Within DFT-PBEsol, rock-salt GaTe in Fm-3m is found to have a mass per unit volume of 6.700 g/cm3, a mean nearest-neighbor separation of 2.903 Å, a lattice parameter a of 5.805 Å and a mean Ga-site bond distance (CN = 6) of 2.903 Å. As measured, GaTe (monoclinic, C2/m) has a density of 5.44 g/cm³.
Within DFT-r2SCAN, antiperovskite Ti3AlN (+2.4% uniaxial deformation along [001]) is found to have a mass per unit volume of 4.386 g/cm3, a mean nearest-neighbor separation of 2.219 Å, a minimum first-shell coordination distance d_min of N of 2.036 Å, a maximum first-shell bond length around nitrogen of 2.108 Å and an average Poisson strain of -1.087 %.
Ca2TaO4 in I4/mmm, No. 139 was studied in DFT-r2SCAN, where its mass per unit volume equals 5.695 g/cm3, its mean nearest-neighbor separation equals 2.064 Å, its lattice parameter a equals 3.979 Å, its lattice parameter c equals 11.97 Å and its mean Ca-site bond distance (CN = 9) equals 2.679 Å.
CoAsS in P2/m, No. 10 was studied in DFT-r2SCAN, where its mass per unit volume equals 6.167 g/cm3, its mean nearest-neighbor separation equals 2.259 Å, its lattice parameter a equals 4.778 Å, its lattice parameter b equals 3.344 Å, its lattice parameter c equals 5.607 Å and its angle β between the conventional lattice vectors a and c equals 94.21 deg. In the lab, CoAsS (cobaltite, Pca21) shows a density of 6.3 g/cm³.
RbF5 in I41/amd was studied in DFT-r2SCAN, where its mass per unit volume equals 3.097 g/cm3, its mean nearest-neighbor separation equals 1.897 Å, its lattice parameter a equals 5.645 Å, its lattice parameter c equals 12.15 Å and its mean Rb-site bond distance (CN = 12) equals 2.942 Å.
Within DFT-r2SCAN, MnPdN2 in I-42d, No. 122 is found to have a mass per unit volume of 7.086 g/cm3, a mean nearest-neighbor separation of 1.861 Å, a lattice parameter a of 4.578 Å, a lattice parameter c of 8.468 Å and a mean Pd-site bond distance (CN = 4) of 2.126 Å.
Within DFT-PBEsol, Co2PdSi2 in P3m1, No. 156 is found to have a mass per unit volume of 7.035 g/cm3, a mean nearest-neighbor separation of 2.336 Å, a lattice parameter a of 3.608 Å, a lattice parameter c of 11.74 Å and an average distance from the Pd site to the atoms in its nearest-neighbour shell of 2.456 Å.
Within r²SCAN+rVV10, MoSnPt3Se10 in P3m1, No. 156 is found to have a mass per unit volume of 7.892 g/cm3, a mean nearest-neighbor separation of 2.558 Å, a lattice parameter a of 3.685 Å, a lattice parameter c of 28.43 Å and a mean Mo-site bond distance (CN = 6) of 2.600 Å.
Within DFT-PBEsol, SrHfSb2O8 in P-3m1, No. 164 is found to have a mass per unit volume of 5.270 g/cm3, a mean nearest-neighbor separation of 1.957 Å, a lattice parameter a of 5.785 Å, a lattice parameter c of 6.932 Å and a mean Sb-site bond distance (CN = 4) of 1.883 Å.
Within DFT-r2SCAN, IrRh6Cd in P4/mmm, No. 123 is found to have a mass per unit volume of 13.30 g/cm3, a mean nearest-neighbor separation of 2.681 Å, a lattice parameter a of 3.848 Å, a lattice parameter c of 7.771 Å and a mean Cd-site bond distance (CN = 12) of 2.776 Å.
VTaS4 in P2/c, No. 13 was studied in DFT-PBEsol, where its mass per unit volume equals 5.727 g/cm3, its mean nearest-neighbor separation equals 2.306 Å, its lattice parameter a equals 5.360 Å, its lattice parameter b equals 6.823 Å, its lattice parameter c equals 5.711 Å and its angle β between the conventional lattice vectors a and c equals 90.52 deg.
Co3Au3Sn2 in P-4m2, No. 115 was studied in DFT-PBEsol (remark: doubtful), where its mass per unit volume equals 13.78 g/cm3, its mean nearest-neighbor separation equals 2.678 Å, its lattice parameter a equals 4.090 Å, its lattice parameter c equals 7.241 Å and its mean Au-site bond distance (CN = 12) equals 2.806 Å.